Calculations on BaLaB<sub>12</sub> in Fm-3m with DFT (r2SCAN) yield a V/N of 11 Å3/atom.